DFT results

RS-DDH predicts that a substitutional P impurity at the O site (P(O)) (next to 1 W) in Bi6WO12 [R-3, no. 148] (on 1 of 24 sublattice sites) has a calculated widest DOS gap near the Fermi level EF of 1.664 eV, a calculated HOMO-LUMO gap of 1.664 eV, a net spin magnetic moment per cell of 1 μ_B and a maximum site-projected spin moment of 0.481 μ_B.